Crystal & Symmetry & System & Functional & Remark & Result \\
\hline
Ta6Ni16Si7 & Fm-3m & - & PBE & doubtful: it includes the strain energy of another functional's geometry & formation energy per atom -0.59 eV/atom \\
MoNbS2Se2 & P-6m2, hexagonal & - & LDA & - & near-Fermi-level density of states (DOS, window half-width ≈ 0.4 eV) 0.418 states/eV per atom \\
Co2FeAl & Fm-3m, cubic & (1 1 0) slab, 6.0 Å film & PBEsol & - & total magnetic moment per atom 1.21 μB/atom \\
InGaSc2O6 & Cm & - & PBE & - & mass density 5.028 g/cm3; nearest-neighbor distance averaged over all atoms 2.025 Å; a-axis lattice constant 11.69 Å; b-axis lattice constant 3.179 Å; lattice parameter c 6.823 Å; β angle of the conventional unit cell 105.1 degrees \\
Ba3Sr & Fm-3m & (110) surface, 13.7 Å film & PBE+D3(BJ) & - & near-Fermi-level density of states (DOS, window half-width ≈ 0.2 eV) 1.413 states/eV per atom \\
VOCl & Pmmn, orthorhombic & two-dimensional structure, 2 layers & rev-vdW-DF2 & - & vacuum work function 5.36 eV \\
Cs2SnF6 & P-3m1 & (11-20) surface, 12.6 Å film & PBE+D3(BJ) & - & theoretical energy band gap 5.09 eV \\
HfSTe & P3m1, trigonal & substitutional Cl on the S site, 1 in 9 & PBE+D3(BJ) & - & a-axis lattice constant 3.735 Å; lattice parameter c 6.255 Å; average distance from the dopant site to its 3 nearest neighbors 2.674 Å; volume change per atom 0.310 % \\
TaWMo2N4 & P3m1, trigonal & - & PBEsol & - & a-axis lattice constant 2.856 Å; lattice parameter c 11.41 Å \\
MgO & I4/mmm, tetragonal & substitutional P on the O site, under +0.8% of biaxial strain in the (001) plane, 1 in 27 & PBE & - & a-axis lattice constant 3.032 Å; lattice parameter c 4.329 Å; average distance from the dopant site to its 6 nearest neighbors 2.335 Å; volume change per atom 2.309 % \\
InBi & F-43m, cubic & (1 1 0) slab, 9.7 Å film & PW91 & - & conduction band minimum below the vacuum level 3.79 eV \\
CsGeCl3 & P21/m, monoclinic & - & PBEsol & - & formation energy per atom -1.40 eV/atom \\
ordered Mg0.75Zn0.25O & Pm-3m, cubic & substitutional Al on the Zn site, 1 in 4 & HSE06 & doubtful: the moment doesn't fit the electron count, so bands are partly filled on this k-mesh & theoretical widest gap in the density of states around EF 3.340 eV; theoretical HOMO-LUMO energy gap ΔEHL 0.000 eV; net spin magnetic moment per cell 0.750 Bohr magnetons; largest local spin magnetic moment μ_spin 0.089 Bohr magnetons \\
TiNiCuZn & P4mm, tetragonal & - & PET-OMat-S (machine-learned potential) & - & wavenumber of the lowest-lying optical phonon at the Brillouin zone centre (negative if imaginary) 139.2 1/cm \\
TiSnS4 & P-3m1, trigonal & neutral Sn-site vacancy, 24-atom cell, from the pure elements & PBE+D3(BJ) & - & formation energy 3.51 eV \\
2H-PbI2 & P-3m1 & neutral Cu interstitial, under -3% of biaxial strain in the (0001) plane, 27-atom cell, Pb-rich & r2SCAN+rVV10 & doubtful: it includes the strain energy of another functional's geometry & formation energy 1.95 eV \\
GaSc2N3 & P-3m1, trigonal & (10-10) slab, 8.2 Å film & PBE & - & nearest-neighbor distance averaged over all atoms 2.032 Å; extent of the slab's atomic coordinates along the surface normal 7.120 Å; shortest interatomic distance d_min 1.913 Å \\
B2 RuTi & - & (1 1 0) slab, 13.1 Å film & revPBE & - & vacuum work function 4.26 eV \\
Nb2W2S5Se3 & P3m1 & neutral Se vacancy (site 1 of 3), 36-atom cell & GFN1-xTB (tight binding) & - & near-Fermi-level density of states (DOS, window half-width ≈ 0.4 eV) 0.562 states/eV per atom \\
Hf3WO8 & Cmmm, orthorhombic & - & LDA & doubtful & near-Fermi-level density of states (DOS, window half-width ≈ 0.4 eV) 0.517 states/eV per atom \\
TiGeSi & F222 & neutral Ti vacancy (next to 4 Ge and 6 Si), 36-atom cell, from the pure elements & PBEsol & - & formation energy 3.66 eV \\
BiTeF & P63mc & Sb substituting for Te, 1 in 8 & r2SCAN+D3(BJ) & - & theoretical widest gap in the density of states around EF 0.897 eV; theoretical HOMO-LUMO energy gap ΔEHL 0.000 eV \\
WMoTe4 & Pmma & sheet, 1 layer & rev-vdW-DF2 & - & conduction band minimum below the vacuum level 3.89 eV \\
GeIn2Te4 & R-3m & sheet, 1 layer & PET-OMat-S (machine-learned potential) & doubtful: it includes the strain energy of another functional's geometry & formation energy per atom -0.20 eV/atom \\